{"compound": "CrAs2", "space_group": "Pnnm, #58", "method": "DFT-LDA", "remark": "not the ground state", "maximum local spin moment [Bohr magnetons]": 1.793}
{"compound": "otavite (CdCO3)", "space_group": "R-3c, #167", "system": "at 3 GPa", "method": "TASK", "calculated lowest direct bandgap [eV]": 5.765}
{"compound": "ZnHfZr", "space_group": "I4mm, #107", "method": "PET-MAD-S 1.6 (machine-learned potential)", "single-crystal elastic constant C44 [GPa]": 76.99, "VRH Poisson's ratio": 0.352, "polycrystalline P-wave velocity [km s⁻¹]": 3.877, "isotropic aggregate V_S [km s⁻¹]": 1.853, "Debye temperature derived from elastic moduli [K]": 229.1}
{"compound": "Zn2Cd4SeS3Te2", "space_group": "C2, #5", "system": "-3% biaxial strain in the (001) plane", "method": "HSE06 hybrid DFT", "lowest Γ-point phonon frequency excluding acoustic modes (imaginary reported as negative) [cm⁻¹]": 36.15}
{"compound": "LaCl2I", "space_group": "R-3m, #166", "method": "r²SCAN+D3(BJ)", "mass density [g/cm³]": 4.519, "avg. NN distance r_NN [Å]": 3.037, "a-axis length [Å]": 4.953, "length of lattice vector c [Å]": 34.95, "average Cl-site bond length (first coordination sphere) [Å]": 3.100}
{"compound": "NiCo3Ta2", "space_group": "R-3m, #166", "method": "HSE06 hybrid DFT", "DOS within ~0.4 eV of E_F [states/eV per atom]": 0.604, "arithmetic mean of the Voigt and Reuss shear moduli [GPa]": 122.7, "Young's modulus (Voigt–Reuss–Hill average) [GPa]": 317.6, "maximum phonon frequency at Γ (simulation cell) [cm⁻¹]": 413.4, "VRH Poisson's ratio": 0.294, "polycrystalline P-wave velocity [km s⁻¹]": 5.611}
{"compound": "GaAl4P2As3", "space_group": "I-4m2", "system": "+1.5% uniaxial strain along [110]", "method": "DFT (PBEsol)", "remark": "without LO-TO splitting", "maximum zone-center phonon frequency (no LO-TO splitting) [cm⁻¹]": 425}
{"compound": "AgNaBr2", "space_group": "R-3m, #166", "method": "HSE06 hybrid DFT", "calculated band gap [eV]": 3.52}
{"compound": "body-centered cubic Li", "system": "-1.2% uniaxial strain along [001]", "method": "MEAM (force field)", "E_strain [meV/atom]": 0.720, "uniaxial tensile stress (negative in compression) [GPa]": -0.579}
{"compound": "LiF2H", "space_group": "P6_3/mmc, #194", "method": "QSGW", "calculated lowest direct bandgap [eV]": 14.80}
{"compound": "AlGa2Zr6", "space_group": "P-62m, #189", "method": "r2SCAN meta-GGA", "DOS within ~0.2 eV of E_F [states/eV per atom]": 1.087}
{"compound": "SnSi3CGe3", "space_group": "P3m1, #156", "method": "SevenNet-0 (machine-learned potential)", "remark": "without LO-TO splitting", "maximum zone-center phonon frequency (no LO-TO splitting) [cm⁻¹]": 645}
{"compound": "MgCs2I4", "space_group": "I4/mmm, #139", "method": "PET-MAD-S 1.6 (machine-learned potential)", "lowest Γ-point phonon frequency excluding acoustic modes (imaginary reported as negative) [cm⁻¹]": 35.67}
{"compound": "ZnCa2As2", "space_group": "Cmc2_1, #36", "method": "SevenNet-0 (machine-learned potential)", "compression modulus [GPa]": 44}
{"compound": "InAu5", "space_group": "R32, #155", "method": "HSE06 hybrid DFT", "mean atomic volume [Å^3/atom]": 18.1}
{"compound": "Pd2Nb", "space_group": "I4/mmm, #139", "method": "r2SCAN meta-GGA", "resistivity–mean free path product in the basal plane [10⁻¹⁶ Ω m²]": 14.20, "bulk resistivity × MFP, c direction [10⁻¹⁶ Ω m²]": 11.09}